Calculated properties

GGA-PBEsol predicts that the band of the O-H stretch of weakly hydrogen-bonded OH bonded to Al and Si (one mode per cell) at the reacting site before the step Al-O-H* + Hf(NMe2)4 → Al-O-Hf(NMe2)3* + HNMe2 (earlier: AlMe3 monomer binds at O-H and loses Me as CH4, then H2O replaces the grafted group's Me with OH, releasing CH4 (twice)) on α-cristobalite SiO₂(101) with a single-silanol density of 4.9 nm⁻² (cell area 1.6 nm²) (remark: not checked against measurements; rough, from few k-points) has an infrared intensity (per cell, summed over both in-plane directions) of 810 km/mol.